Formula; Symmetry; System; Functional; Remark; Result
Ga2PbGeTe2; No. 12; sheet, 1-layer-thick film; PET-MAD-S 1.6 (machine-learned potential); doubtful: it includes the strain energy of another functional's geometry; formation energy -0.2 eV per atom
SnZn2O4(010) surface; No. 55; slab thickness = 4.9 Å; r2SCAN; -; "nearest-neighbor distance averaged over all atoms 1.921 Å; separation of the film's two opposite outermost atomic planes 3.103 Å; smallest interatomic separation 1.889 Å"